Calculations on hexagonal Ba₂PdSn₃ in No. 191 (spin-orbit: if heavy) with the Boltzmann equation for a metal (on r²SCAN's electron-phonon coupling, with PBEsol's spin-orbit correction) yield a phonon-limited resistivity at 300 K in r2SCAN, with any correction for spin-orbit coupling of 107.40 μΩ cm, a phonon-limited resistivity at 300 K along the best direction of 104.15 μΩ cm, a ratio of the highest to the lowest resistivity by direction of 1.10, a mean free path of electrons at 300 K in r2SCAN, with any correction for spin-orbit coupling of 5.3 nm, a Drude lifetime of the electrons at 300 K in r2SCAN, with any correction for spin-orbit coupling of 9.2 fs and a resistivity at 300 K of a square wire 8 nm wide in r2SCAN, with any correction for spin-orbit coupling of 134.5 μΩ cm.
Calculations on NiAs-type PbPt (spin-orbit: if heavy) with the Boltzmann equation for a metal (on r²SCAN's electron-phonon coupling, with PBEsol's spin-orbit correction) yield a phonon-limited resistivity at 300 K in r2SCAN, with any correction for spin-orbit coupling of 20.69 μΩ cm, a phonon-limited resistivity at 300 K along the best direction of 16.98 μΩ cm, a ratio of the highest to the lowest resistivity by direction of 2.16, a mean free path of electrons at 300 K in r2SCAN, with any correction for spin-orbit coupling of 5.8 nm, a Drude lifetime of the electrons at 300 K in r2SCAN, with any correction for spin-orbit coupling of 5.9 fs and a resistivity at 300 K of a square wire 8 nm wide in r2SCAN, with any correction for spin-orbit coupling of 27.5 μΩ cm.
With the Boltzmann equation for a metal (on r²SCAN's electron-phonon coupling, with PBEsol's spin-orbit correction), we obtain for rhombohedral AsTe₂Zr₂ in No. 166 (spin-orbit: if heavy) a phonon-limited resistivity at 300 K in r2SCAN, with any correction for spin-orbit coupling of 54.55 μΩ cm, a phonon-limited resistivity at 300 K along the best direction of 39.19 μΩ cm, a ratio of the highest to the lowest resistivity by direction of 6.43, a mean free path of electrons at 300 K in r2SCAN, with any correction for spin-orbit coupling of 4.8 nm, a Drude lifetime of the electrons at 300 K in r2SCAN, with any correction for spin-orbit coupling of 7.9 fs and a resistivity at 300 K of a square wire 8 nm wide in r2SCAN, with any correction for spin-orbit coupling of 56.2 μΩ cm.
With the Boltzmann equation for a metal (on r²SCAN's electron-phonon coupling, with PBEsol's spin-orbit correction), we obtain for monoclinic HfN₅Y₄ in No. 12 (spin-orbit: if heavy) a phonon-limited resistivity at 300 K in r2SCAN, with any correction for spin-orbit coupling of 17.67 μΩ cm, a phonon-limited resistivity at 300 K along the best direction of 15.97 μΩ cm, a ratio of the highest to the lowest resistivity by direction of 1.26, a mean free path of electrons at 300 K in r2SCAN, with any correction for spin-orbit coupling of 13.9 nm, a Drude lifetime of the electrons at 300 K in r2SCAN, with any correction for spin-orbit coupling of 15.9 fs and a resistivity at 300 K of a square wire 8 nm wide in r2SCAN, with any correction for spin-orbit coupling of 41.9 μΩ cm.